Computed values

compound, symmetry, system, theory, lowest optical-branch frequency at the BZ center (negative for an imaginary mode) [1/cm]
intermetallic LiRuIn2, "Fm-3m, cubic", "+4.5% biaxial strain in the (110) plane, other dimensions held", SevenNet-0 (machine-learned potential), 30.05